We ran HSE on NaTlMnI6 [P312] and found that its calculated electronic band gap is 0.23 eV. We ran HSE on monoclinic barium titanium ruthenium oxide Ba₂Ti₃Ru₄O₁₈ [P2₁/c] and found that its calculated electronic band gap is 1.79 eV. When tetragonal tantalum niobium sulfide TaNbS [P4/nmm] is calculated with HSE, the calculated electronic band gap is 0.00 eV. When orthorhombic C₇H₅F₂NO₂ [P2₁2₁2₁] is calculated with r²SCAN+rVV10, the calculated electronic band gap is 3.92 eV.